Computed values

r²SCAN gives tetragonal BeCdO$_2$ (I$\bar{4}$2d, No. 122) (pressure: 3 GPa) an a-axis lattice constant of 4.659 angstrom, a c lattice constant of 7.544 angstrom, a density ρ of 6.223 g cm⁻³, a mean nearest-neighbour (NN) spacing of 1.793 angstrom, a shortest bond length from Be to its first coordination sphere of 1.651 angstrom and a largest Be–ligand distance in the first coordination shell of 1.651 angstrom.
PBEsol+SOC predicts that trigonal Co$_5$Pd (P$\bar{3}$m1, No. 164) (pressure: 15 GPa) has a magnetic moment per atom of 1.41 μB per atom.
PBE0-1/3 predicts that monoclinic BaMg$_4$O$_5$ (C2/m, No. 12) has a calculated band gap of 5.70 eV.
AM05 predicts that monoclinic Cd3AsBr3 (Pm) (remark: doubtful) has an ε$_∞$ (isotropic average) of 5.447 and an isotropically averaged refractive index n(λ → ∞) of 2.334.
PET-MAD-S 1.6 (machine-learned potential) predicts that hexagonal Ta$_4$AuSiC$_2$ (P$\bar{6}$m2, No. 187) has a ΔE$_f$ of -0.57 eV per atom.
HISS predicts that monoclinic Na$_3$TaSe$_3$S (Cm, No. 8) has an atomic volume of 31.2 Å3/atom.
PET-OMat-S (machine-learned potential) gives cubic MgZrIrGa (F$\bar{4}$3m, No. 216) a bulk modulus B$_0$ of 137 GPa.
rVV10 gives Mg2Zr2Au2AgZn (P-4m2) a ΔE$_f$ of -0.42 eV per atom.